| crystal | symmetry | system | theory | remark | result |
|---|---|---|---|---|---|
| the gas-phase dissociative electron attachment e⁻ + La(CF3)2 → La(CF3)⁻ (rearranged) + CF3 | - | - | B2GP-PLYP-D3(BJ)//ωB97X-D3(BJ) | not checked against measurements; the neutral has a lower form | thermochemical onset at 0 K 0.73 eV |
| clean W(110) | - | reaction [C2H3O2]* + Ru(tmm)(CO)3 → [C2H3O2]Ru(tmm)(CO)2* + CO (Ru(tmm)(CO)3 = tricarbonyl(trimethylenemethane)ruthenium) at a full inhibitor layer of acetic acid (bound by AcOH → C2H3O2* + ½ H2; 7.4 per nm²), surface cell area 1.48 nm² | rev-vdW-DF2//r2SCAN+rVV10 | not checked against measurements; an unconfirmed saddle | transition-state level, with the zero of energy at the separated reactants 1.53 eV; energy barrier with respect to the adsorbed state 1.83 eV |
| amorphous SiO2 film surface with an areal OH density of 4.1/nm² | - | tetrakis(dimethylamido)hafnium adsorbed on a full inhibitor layer of butyltrihydroxysilane (bound by Si(nBu)(OH)3 + H* → SiC4H11O2* + H2O; 2.8 per nm²), surface cell area 1.45 nm² | rev-vdW-DF2//r2SCAN+rVV10 | not checked against measurements; one patch of a glass that a learned potential made; the slab has a lower form | E_ads of the molecule (negative = bound) -1.20 eV |
| MoI2(a) + H(a) → MoI(a) + HI(a) step on a β-Mo2N(001) slab with both Mo and N in the terminating layer | - | - | harmonic transition-state theory on rev-vdW-DF2 | this method missed its lab check on barriers; the program warned about an electronic state; probably too high; only an estimate, as no saddle converged | log10 of the forward reaction rate per site in s⁻¹ at unit coverages and 200 °C -10.0; log10 of the forward reaction rate per site in s⁻¹ at unit coverages and 300 °C -5.8; log10 of the forward reaction rate per site in s⁻¹ at unit coverages and 400 °C -2.8 |
| diamond cubic Si | Fd-3m | Sn on Si's site next to interstitial H, charge 0, spin 1/2, about C3v symmetry, nucleus: Si with 4 Si at 2.34 to 2.36 Å and 1 H at 2.69 Å, 3.84 Å from the atom with the most spin, mean of 3 alike | PBEsol on HSE06 geometries | this charge is never the stable one; sensitive to the k-mesh; rough, as it's sensitive to the k-mesh; the isotropic part lacks core polarization | isotropic hyperfine constant a(²⁹Si) -19.9 MHz; anisotropic ²⁹Si hyperfine constant b (A∥ = a + 2b) -3.00 MHz |
| shorted capacitor of polar (Pca21) Hf0.5Zr0.5O2 (001) on W(110) and under Mo(110) | - | 8 cation planes thick, ordered alloy, bcc W and bcc Mo strained to fit the film, abrupt single-domain model, polarization counted from cubic fluorite, polarized away from the top interface, planes counted from the interface that the polarization points away from | r2SCAN+rVV10 | not checked against measurements | mean Bader charge per cation in cation plane 7 2.66 e; mean Bader charge per cation in cation plane 8 2.29 e |
| CF3COOH adsorbed on bare Mo(110) | - | coverage 0.89 per nm², intact | r2SCAN+rVV10 | - | adsorbate charge state from Bader charge analysis (net charge, electron gain negative) -1.16 e; change in surface work function due to the adsorbate 0.04 eV |
| aqueous acid attack by H3O⁺ on cluster-modeled SiCN (Si(NH2)3-CH2SiH3) with hydrolytic Si-C bond rupture | - | 3 added explicit waters, c(etchant) = 1 mol/L, along the associative path | PBE0-D3(BJ)/SMD//B3LYP-D4 | this method missed its lab check; the change with temperature is unreliable; probably overstates the barrier, as another protonated group would leave first | log10 of the Eyring rate constant per bond (s⁻¹) at 80 °C and 1 M etchant -7.0; log10 of the Eyring rate constant per bond (s⁻¹) at 160 °C and 1 M etchant -3.4 |
| HfRhGe | Pnma, no. 62 | geometry optimized at the r²SCAN level, axis convention b < a < c | LAK | - | specific Sharvin conductance, (111) plane 0.453 ×10¹⁵ S/m² |
| CH3CH2CH2* → CH3CHCH2* + H* on C49 TiSi2(021) (Si-terminated, a < c < b setting) | - | - | rev-vdW-DF2 | this method missed its lab check | activation energy from the adsorbed reactant 1.50 eV |
| amorphous InGaZnO4 of low density (5.53 g/cm³) | - | O atom (neighbours Ga at 1.84 Å (which has 4 O), Ga at 1.87 Å (4 O), In at 2.18 Å (6 O)), defect-free, quenched sample 4, 1 eV broadening, energy scale calibrated to ZnO's measured peak | r2SCAN with a full core hole | not checked against measurements; a learned potential made the glass | O K-edge absorption intensity at the top of peak 1 of 3 (as a cross section) 1.00 Mb; peak absorption cross section at the oxygen K edge (2nd peak out of 3) 1.19 Mb; O K-edge XAS peak height (absolute cross section, 3rd of 3 peaks) 0.41 Mb |
| baddeleyite-type hafnium(IV) oxide | - | Si_Hf-V_O, lowest formation energy configuration for each q | r2SCAN | not checked against measurements | defect relaxation volume for q = 0 2.5 Å3; slope of the defect formation energy versus biaxial strain in the (001) plane (tensile positive) for charge state 0 27 meV/%; strain derivative of the defect formation energy under uniaxial tension along [100], charge state 0 9 meV/% |
| Co–Mo pair (neutral atoms, isolated) | - | ΔE = E_pair − ΣE_atom, lowest electronic state identified | scalar-relativistic PBE0 | not checked against measurements | pair potential V(r) at r = 1.2 Å 34.83 eV; pair potential V(r) at r = 1.3 Å 19.95 eV; pair potential V(r) at r = 1.4 Å 11.25 eV; pair potential V(r) at r = 1.5 Å 6.287 eV; pair potential V(r) at r = 1.6 Å 3.453 eV; pair potential V(r) at r = 1.8 Å 1.058 eV |
| the reaction Si(CH3)2(N(C(CH3)(NCH(CH3)2))(CH(CH3)2))* → iPr-amd* + Si(CH3)2* on Cu(111) | - | iPr-amd: N,N'-diisopropylacetamidinate | r2SCAN+rVV10//rev-vdW-DF2 | the same calculation in rev-vdW-DF2 missed its lab check | activation energy from the adsorbed reactant 0.63 eV |
| hydroxylated ZrO2(-111) in the monoclinic phase, with 4.5 bridging OH/nm² | - | reaction [C2H5O]* + Hf(NMe2)4 → NMe2* + [C2H5O]Hf(NMe2)3 (Hf(NMe2)4 = tetrakis(dimethylamido)hafnium) at a full inhibitor layer of ethanol (bound by EtOH + OH* → C2H5O* + H2O; 4.5 per nm²), in-plane cell area 1.33 nm², pressure of the gas 10 Pa | transition-state theory on optB88-vdW//r2SCAN+rVV10 | not checked against measurements; from a constrained structure, not a true saddle; other bonds change too; with estimated vibrations | base-10 logarithm of the per-site net rate in s⁻¹ at 150 °C, assuming no competing reactions -17.8; base-10 logarithm of the per-site net rate in s⁻¹ at 250 °C, assuming no competing reactions -15.9; base-10 logarithm of the per-site net rate in s⁻¹ at 350 °C, assuming no competing reactions -14.7 |
| V_O defect in the interface region of a-SiO2 on a-InGaZnO4, interface model 2 | - | z = 3.4 Å into amorphous InGaZnO4, with z = 0 at interface 2 | TASK | one site in one model; shallow levels aren't counted; includes a wider rearrangement of the stack; a lower structure may be missing | stable charge state at the a-InGaZnO4 VBM 2 e; stable charge state at the CBM of amorphous InGaZnO4 0.00 e |
| the gas-phase silylation TiBr4 + SiHCl3 → Ti(SiCl3)Br3 + HBr | - | - | transition-state theory with Eckart tunneling on PBE0-D3(BJ)//ωB97X-D3(BJ) | not checked against measurements | log10 rate constant (cm3 molecule-1 s-1, 100 °C, high-P limit) -39.4; log10 rate constant (cm3 molecule-1 s-1, 200 °C, high-P limit) -34.0; log10 rate constant (cm3 molecule-1 s-1, 300 °C, high-P limit) -30.4; log10 rate constant (cm3 molecule-1 s-1, 400 °C, high-P limit) -27.9 |
| rupture of the Si–O linkage of Si(OSiH3)2(OH)-OSiH3 (a molecular model of SiO2) on attack by HF together with HCl in water | - | 3 additional explicit water molecules, 1 M preassociated etchant, associative pathway | ωB97M-V/SMD//B3LYP-D4 | this method missed its lab check; in ωB97M-V/SMD it lies below a neighboring minimum, so is no barrier from that side; a structure keeps a stray imaginary mode | Gibbs free energy of TS3 (H transfer) relative to the separated reactants at 25 °C 40.6 kJ mol⁻¹ |
| the gas-phase dissociative electron attachment e⁻ + Ga(OH)3 → Ga(OH)2⁻ + OH | - | - | r2SCAN-D4//ωB97X-D3(BJ) | not checked against measurements | thermochemical onset at 0 K 2.20 eV |
| aqueous cleavage of the Si-H bond of Si(OH)-H on an edge of a ten-atom cage cut from silicon and capped with H, as on a (100) face (a cluster model of silicon) by OH⁻ | - | 3 added explicit waters, c(etchant) = 1 mol/L, along the associative path | ωB97M-V/C-PCM//B3LYP-D4 | this method missed its lab check | free energy of activation ΔG_act (25 °C, max. rise from reactants or any prior minimum) 59.5 kJ mol⁻¹; log10 of the Eyring rate constant per bond (s⁻¹) at 25 °C and 1 M etchant 2.4 |
| perovskite-type LaScO3 | - | biaxially strained (001) film, ε = 0%, Pnma structure, pseudocubic axes apc ≤ bpc | PBEsol on r2SCAN+rVV10 geometries | this method missed its lab check | ion-clamped dielectric constant in the a direction 5.13; relative permittivity at optical frequencies for E ∥ b 4.99; c-axis electronic dielectric constant 5.13 |
| reaction SiCl* → Cl* + Si* on Si-terminated TiSi(210) (axes b < c < a) | - | - | harmonic transition-state theory on r2SCAN+rVV10//rev-vdW-DF2 | the same calculation in rev-vdW-DF2 missed its lab check on barriers | log10(kf/s⁻¹) at 200 °C 11.2; log10(kf/s⁻¹) at 300 °C 11.5; log10(kf/s⁻¹) at 400 °C 11.7; log10 of the reverse rate constant in s⁻¹ at 300 °C, per site at unit coverages 8.0 |
| reaction Si(OH)3-OHf(OH)3 + HF + H3O⁺ (aqueous Si–O cleavage, Hf silicate cluster model) | - | 3 additional explicit water molecules, 1 M preassociated etchant, associative pathway | LC-ωPBE-D3(BJ)/SMD//B3LYP-D4 | this method missed its lab check; the metal has fewer neighbors than in many solids, so may react far more easily than its film; the metal may hold too few waters; forms with a further bridge, which can be much lower, were left out | free energy of activation ΔG_act (25 °C, max. rise from reactants or any prior minimum) 61.0 kJ mol⁻¹; log10 of the Eyring rate constant per bond (s⁻¹) at 25 °C and 1 M preassociated etchant 2.1 |
| gas-phase dissociative ionization e⁻ + i-C3F7CN → CF3CFCN⁺ + CF3 + 2 e⁻ | - | parent molecule: heptafluoroisobutyronitrile | PBE0-D3(BJ)//ωB97X-D3(BJ) | - | thermochemical onset at 0 K 13.44 eV |